Simulation summary

Crystal	Space group	Method	Calculated band gap [eV]
PdH2Br6	C2/c, no. 15	HSE06	1.74